cubic zinc selenide, P on the Se site (P_{Se}), total spin moment of 1 μB in the 0 charge state and 0 μB in the -1 charge state / r²SCAN (remark: depends on the cell's size; this method missed its lab check) / acceptor level (0/-) above Ev 0.17 eV / acceptor level (0/-) below Ec 1.70 eV [lab value: ZnSe (F-43m): defect level above the valence band 0.68 eV (for P, acceptor), defect level above the valence band 600 meV (for P, acceptor)]
cobalt disilicide (space group #225), diffusion of interstitial In / RPBE on r2SCAN geometries (remark: not checked against measurements) / migration barrier in all three dimensions 2.27 eV / dissolution energy of In at the rate-limiting saddle point (reference: bulk indium) 5.51 eV / E_int − E_min, with E_int for the true interstitial and E_min for the lowest-energy form, on a host site 1.48 eV / interstitial migration energy Em along a path that never takes a substitutional site 2.61 eV
a-InGaZnO (In:Ga:Zn = 5:1:6), O atom (of a hydroxyl; neighbours In at 2.19 Å (which has 5 O), In at 2.19 Å (6 O), In at 2.25 Å (5 O); H at 0.969 Å; 0.97 Å from the defect) at interstitial H (charge +1; as a hydroxyl; nearest metals In at 2.5 Å, In at 2.6 Å, In at 2.7 Å, Ga at 2.7 Å and Zn at 3.0 Å) / r2SCAN ΔSCF (remark: a learned potential made the glass; without the cell's charged background, about 0.2 eV higher per unit of positive charge) / oxygen 1s core-level binding energy minus its mean value in the film without defects 2.09 eV
wurtzite aluminum nitride, B–vacancy defect pair (B_{Al}–V_{N}), q = 0, point group Cs / PBEsol at r2SCAN's lattice / ⟨d(B–N)⟩ over 3 N neighbors of the defect B 1.597 Å
silicon (space group #227), Hf_Si at the 60° perfect dislocation, Burgers vector 1/2⟨110⟩, line along ⟨110⟩, glide plane (111), core structure: glide set, with a 5/7 ring and its core atoms paired along the line, one defect per 15.4 Å of line / HSE06 on r2SCAN geometries (remark: the same calculation in r2SCAN missed its lab check) / binding energy to the dislocation (positive = attractive) at a Fermi level 0.23 eV above the VBM 1.57 eV / binding energy to the dislocation (positive = attractive) at a Fermi level 0.73 eV above the VBM 1.48 eV
In-Zn-O in the amorphous phase (In:Zn at. ratio 1:5), O atom (bonded to 2 In and 2 Zn; 3.83 Å from the defect) at an O vacancy holding one H (charge -1; as H on metal; the missing O was bonded to 4 Zn; nearest metals Zn at 1.7 Å, Zn at 1.8 Å, Zn at 1.9 Å, Zn at 2.1 Å and Zn at 3.2 Å) / r²SCAN (remark: such values missed their lab check; a learned potential made the glass; it may ionize in a larger cell; metals trap two of the electrons, and in HSE06 such forms are almost never as stable as charge +1) / NQCC C_Q for ¹⁷O 2.60 MHz / asymmetry ηQ of the quadrupole coupling tensor 0.52
Ru(0001) with one fcc-bound H atom per top-layer Ru atom, C atom (in a molecule with no bond to the surface; bonded to 2 H and 2 C; one of 2 alike) of intact adsorbed trimethyl(pyrrolidino)silane, adsorbed at an areal density of 0.99/nm² / r2SCAN ΔSCF on r2SCAN+rVV10 geometries (remark: not checked against measurements) / core-level C 1s binding-energy shift (relative to C bonded to 2 H and 2 C in gaseous SiMe3(NC4H8), after adding the adsorbate-free surface's work function) -1.10 eV / initial-state part of the C 1s shift (relative to C bonded to 2 H and 2 C in gaseous SiMe3(NC4H8), after adding the adsorbate-free surface's work function) 0.48 eV / final-state (screening) part of the C 1s shift (relative to C bonded to 2 H and 2 C in gaseous SiMe3(NC4H8), after adding the adsorbate-free surface's work function) -1.58 eV
amorphous In2O3, In atom (bonded to 4 O; to 5 O without the defect; 2.49 Å from the defect) at an O vacancy with one H 2.5 Å away (charge -1; as H on metal; the missing O was bonded to 3 In; the metals nearest to the vacant site are In at 1.7 Å, In at 2.0 Å, In at 2.5 Å, In at 3.3 Å and In at 4.0 Å) / r²SCAN (remark: not checked against measurements; a learned potential made the glass; it may ionize in a larger cell; metals trap two of the electrons, and in HSE06 such forms are almost never as stable as charge +1; without the cell's charged background, about 0.2 eV higher per unit of positive charge; with the core hole its sign may differ) / initial-state In 1s core-level shift (CLS) from the mean In binding energy in the defect-free film 0.27 eV / initial-state indium 1s core-electron binding energy minus that of the same atom without the defect 0.54 eV
hydroxylated α-Al2O3(0001) surface with 15.3 bridging OH groups per nm², surface O atom (bonded to 2 Al, and to Co of the adsorbate; accepting an H bond from O; 0.1 Å below the adsorbate-free surface's top heavy atom) beside the adsorbed product of the step O-H* + CoCp(CO)2 → O-Co(CO)2* + CpH, adsorbed at an areal density of 0.73/nm² / r2SCAN ΔSCF on r2SCAN+rVV10 geometries (remark: its lab check passed, but had no case like this; the product may have lower forms) / binding energy Eb of the oxygen 1s level with respect to the vacuum level of the surface without adsorbates (calibrated to one measured line) 533.65 eV / ΔBE(O 1s) vs. the substrate peak -0.59 eV / O 1s initial-state shift vs. the substrate line -0.23 eV / final-state term of ΔEB(O 1s) relative to the substrate peak -0.36 eV
ordered Ga0.75Al0.25P (space group #215), In on the Al site (In_{Al}), atomically ordered alloy, each species in equilibrium with its pure elemental phase / rev-vdW-DF2 with HSE06 band edges (remark: not checked against measurements) / defect formation energy at mid-gap 1.15 eV / ground-state defect charge for EF − EV = Eg/2 0.00 e
a-SiO2/a-InGaZnO4 stack, Ga atom (bonded to 5 O at 1.87 to 2.04 Å; bonded to the added O; 3.0 Å into the amorphous InGaZnO4 from the interface) at interstitial O (charge -2; 1.8 Å into the amorphous InGaZnO4 from the interface) in a stack / r2SCAN ΔSCF on HSE06 geometries (remark: atoms' shifts narrowly missed their lab check; one small model of the interface; includes a wider rearrangement of the stack) / change in the same atom's Ga 2p binding energy on introducing the defect -0.94 eV
amorphous Ga-Zn oxide (Ga:Zn = 1:5), O atom (bonded to 4 Zn at 1.85 to 2.07 Å), defect-free, quenched sample 6 / LAK on r2SCAN geometries (remark: such values missed their lab check; a learned potential made the glass) / NQCC C_Q for ¹⁷O 2.29 MHz
the aqueous half-reaction [WO2Cl(OH)(H2O)2] + e⁻ ⇌ [WOCl(OH)3(H2O)]⁻ / r2SCAN-D4/SMD//B3LYP-D4 with no outer waters and a literature proton hydration energy (remark: the same calculation in ωB97M-V/SMD missed its lab check; the method's mean absolute error on like measurements is 0.26 V) / E⁰ vs. standard hydrogen electrode -0.71 V
α-tin monoxide, In–vacancy defect pair (In_{Sn}–V_{O}), charge state -1 / r²SCAN (remark: the vacancy's electrons may be shared out unevenly) / avg. Bader charge (2 Sn sites, 3.9 Å from defect center) 1.31 e / avg. Bader charge (2 O sites, 4.0 Å from defect center) -1.32 e / avg. Bader charge (2 Sn sites, 4.6 Å from defect center) 1.30 e
clean (110) surface of tungsten, surface W atom (bonded to H and 10 W; level with the adsorbate-free surface's top heavy atom; one of 2 alike) beside the adsorbed product of the step OH* → O* + H* (earlier: OH is adsorbed alone), adsorbed at an areal density of 0.88/nm² / PBEsol ΔSCF on r2SCAN+rVV10 geometries (remark: its lab check passed, but had no case like this; the product may have lower forms) / EB(W 4f7/2) (EF = 0, calibrated to one experimental line) 31.16 eV / ΔBE(W 4f7/2) vs. the substrate peak -0.23 eV
homogeneous gas-phase protolytic reaction between SiCl4 and CH3CH2OH producing SiCl3OCH2CH3 and HCl / transition-state theory with Eckart tunneling on PBE0-D3(BJ)//ωB97X-D3(BJ) (remark: the same calculation in ωB97M-V missed its lab check on rates; part of the path wasn't followed, so the barrier may be higher) / log10 of the high-pressure-limit rate constant (cm³ molecule⁻¹ s⁻¹) at 100 °C -22.7 / log10 of the high-pressure-limit rate constant (cm³ molecule⁻¹ s⁻¹) at 200 °C -21.0 / log10 of the high-pressure-limit rate constant (cm³ molecule⁻¹ s⁻¹) at 300 °C -19.9 / log10 of the high-pressure-limit rate constant (cm³ molecule⁻¹ s⁻¹) at 400 °C -19.1
silylated a-SiO2 (OSiMe3: 2.1 nm⁻², OH: 2.1 nm⁻²), etch step (*O)3Si(OH) + HF(g) + HF(g) → (*O)3SiF + HF(g) + H2O(g) (HF replacing OH, with a second HF as the proton's relay), four-coordinate Si site, Si-O = 1.60/1.61/1.62/1.65 Å in the initial state, 1.62 Å bond dissociates, 1.45 nm² periodic cell / transition-state theory on HSE06-D3(BJ)//r2SCAN+rVV10 with a ωB97M-V cluster correction (remark: r2SCAN+rVV10 missed its lab check on barriers; one patch of a glass that a learned potential made; one site of one small amorphous model) / log10 of the elementary-step rate constant in s⁻¹ from the adsorbed state at T = 25 °C -3.9 / log10 of the elementary-step rate constant in s⁻¹ from the adsorbed state at T = 250 °C 3.1 / log10 of the elementary-step rate constant in s⁻¹ from the adsorbed state at T = 600 °C 6.9
CHCCC(ads) → CCCC(ads) + H(ads) on RuAl(110) with mixed Al/Ru termination / rev-vdW-DF2 (remark: not checked against measurements) / ΔE of reaction with adsorbates at infinite separation -0.07 eV
bare bixbyite Y2O3(111), reaction Y* + TiF4(g) → [1 Ti in Y's place, with 1 F adsorbed]* + YF3(g) at a top Y atom (originally bonded to 5 O), 1.94 nm² cell / rev-vdW-DF2//r2SCAN+rVV10 (remark: not checked against measurements) / energy change of the conversion reaction -0.44 eV
Br at the Σ3 (111)[1-10] symmetric tilt grain boundary in bcc Mo, one solute atom per 0.69 nm² / r²SCAN (remark: only its sign was checked against measurements) / Rice-Wang ΔW_sep per solute, most favorable free-surface site on either side of the fracture (< 0 embrittling) -5.05 eV / ΔW_sep (solute at its lowest-energy fracture-surface site) -1.18 J/m²
rhombohedral barium titanate, Zr on the Ba site (Zr_{Ba}) / DD-RSH-CAM (remark: not converged with the cell's size) / ZPL for capture of a valence-band hole (initial charge state +1) 3.82 eV / lattice reorganization energy λ (h⁺ capture, initial q = +1) 1.13 eV / average phonon energy ⟨ħω⟩ for hole trapping at a defect of charge +1 86 meV / lower bound on the electron–phonon coupling strength (Huang–Rhys S) for hole capture at defect charge +1 13.2 / ΔEb (classical, nonradiative hole capture, q = +1) 1.61 eV / peak emission energy Eem for hole capture at charge +1 (if radiative) 2.70 eV
Hf in place of one Si atom 4.5 Å below the Mo/Si-terminated tetragonal MoSi2(110) surface / rev-vdW-DF2 / perpendicular height of hafnium measured from the outermost atoms of the clean surface -4.47 Å / Hf displacement from the ideal lattice site 0.10 Å / Hf–Mo NN distance 2.68 Å / Hf–Si NN distance 2.68 Å / Bader charge of the hafnium atom 1.23 e / largest host-lattice atomic displacement u_max 0.16 Å
gaseous PEt, name: ethylphosphorus / G0W0@ωB97X-D3(BJ)//ωB97X-D3(BJ) (remark: not checked against measurements) / electron binding energy of occupied level 1, numbered downward from the highest with degenerate levels taken together 9.1 eV / electron binding energy of occupied level 2, numbered downward from the highest with degenerate levels taken together 10.6 eV / electron binding energy of occupied level 3, numbered downward from the highest with degenerate levels taken together 11.3 eV / electron binding energy of occupied level 4, numbered downward from the highest with degenerate levels taken together 13.2 eV / electron binding energy of occupied level 5, numbered downward from the highest with degenerate levels taken together 13.6 eV / electron binding energy of occupied level 6, numbered downward from the highest with degenerate levels taken together 14.4 eV
zinc-blende GaP (space group F-43m), Sn on P's site, net spin 2 μB at charge +1 and 1 μB at charge 0 / r²SCAN (remark: the spin is unsure; such energies were too low in their lab check) / Eem for electron capture at q = +1 (vertical, if radiative) 1.60 eV / vertical hole photoionization energy of the defect in charge state +1 0.25 eV
perovskite BaTiO3 with 1 In for Ti and 1 Ta for Ti in 8 formula units, lowest arrangement found, stress-free, space group Cm / r2SCAN+rVV10 (remark: not checked against measurements) / ECoN(Ti) 4.9 / largest Ti displacement magnitude u_max from ideal positions 0.21 Å / mean bond distance around Ta 1.988 Å / shortest nearest-neighbour bond length at Ta sites 1.937 Å / ECoN(Ta) 5.9 / largest Ta displacement magnitude u_max from ideal positions 0.06 Å
Ga-Zn-O in the amorphous phase (Ga:Zn at. ratio 2:1), O atom (of a hydroxyl; neighbours Ga at 1.90 Å (which has 4 O), Zn at 2.11 Å (5 O), Zn at 2.14 Å (5 O); H at 1.000 Å; 1.0 Å from the defect) at interstitial H (charge +1; as a hydroxyl; nearest metals Ga at 2.3 Å, Zn at 2.4 Å, Ga at 2.5 Å, Ga at 2.5 Å and Zn at 2.6 Å), 1 eV broadening, energies calibrated against the measured ZnO peak / r2SCAN with a full core hole (remark: not checked against measurements; a learned potential made the glass) / O K-edge absorption intensity at the top of peak 1 of 2 (as a cross section) 1.08 Mb / maximum cross-section σ_max of O K-edge absorption peak 2 of 2 1.70 Mb
layered hexagonal (held flat) Al0.67Sc0.33N with C on 2.08% of the anion sites and O on 2.08% of the anion sites, stress-free, Al32Sc16CN46O SQS supercell, one configuration / HSE06 on r2SCAN+rVV10 geometries (remark: not checked against measurements) / total energy difference with respect to the wurtzite phase 79.3 meV per formula unit
clean monoclinic HfO2(-111) surface, C atom (in CH3S; bonded to 3 H and S) of reacted MeSH (split into CH3S (on Hf) and H (on O)), adsorbed at an areal density of 0.76/nm² / HSE06 ΔSCF on r2SCAN+rVV10 geometries (remark: its lab check passed, but had no case like this; other products may be lower) / binding energy Eb of the carbon 1s level with respect to the vacuum level of the surface without adsorbates (calibrated to one measured line) 290.16 eV
wurtzite GaN (space group P63mc), Zn on Ga's site next to a vacancy of Ga, net spin 0 μB at charge 0 and 1 μB at charge -1, in a metastable form at charge -1 / HSE (remark: the same atoms are lower as another defect; such values missed their lab check) / spectral width of the emission at T = 0 K (h⁺ capture, initial q = -1) 0.49 eV
amorphous In-Ga-Zn oxide (In:Ga:Zn = 3:1:1), O atom (bonded to 1 In, 1 Ga and 2 Zn; to 1 In, 1 Ga and 1 Zn without the defect; 3.34 Å from the defect) at interstitial H (charge -1; as a hydroxyl; nearest metals Ga at 2.6 Å, Ga at 2.7 Å, In at 2.7 Å, In at 2.8 Å and In at 3.2 Å) / r²SCAN (remark: such values missed their lab check; a learned potential made the glass; metals trap two of the electrons, and in HSE06 such forms are almost never as stable as charge +1) / NQCC C_Q for ¹⁷O 3.63 MHz / asymmetry ηQ of the quadrupole coupling tensor 0.75
the reaction MoF6* + SiI3* → MoF5* + SiFI3* on Si-terminated Mo5Si3(110) / optB88-vdW//rev-vdW-DF2 (remark: this method puts whole depositions too far uphill) / ΔE of reaction with adsorbates at infinite separation -0.30 eV
adsorbed Cl atom on the Si-terminated tetragonal WSi2(112) surface precovered with 12.1 Si atoms/nm², A = 1.24 nm² / optB88-vdW//rev-vdW-DF2 (remark: the same calculation in rev-vdW-DF2 missed its lab check on clean surfaces; the surface itself rearranges) / binding energy to the surface (negative if bound) -3.52 eV / ΔE_ads relative to the clean surface (positive = weaker adsorption) 0.28 eV